[r²SCAN+D3(BJ)] LaTi2Si2N in I4/mmm: formation energy from the elements = -0.71 eV atom⁻¹
[DFT-PBEsol] Mg2GaPN4 in Pmn2_1, +1.6% biaxial (001) strain at constant perpendicular cell length: lowest optical phonon frequency at Γ (imaginary shown as negative) = 148.6 cm^-1, ⟨ε∞⟩ = 4.811, static refractive index n(0) averaged over directions = 2.193